Computed values

r²SCAN run on Pu₃CuRb₂O₁₂ [P-1] finished: electron effective mass at 13° from the a axis = 1.8 mₑ, electron effective mass at 23° from [1−1−1] = 3.4 mₑ, electron effective mass in a direction tilted 15 degrees from the perpendicular to the ab plane = 6.2 mₑ
r2SCAN+U run on TiKF₄ [Pnma] finished: effective electron mass in the c direction = 15 mₑ, electron effective mass along b = 32 mₑ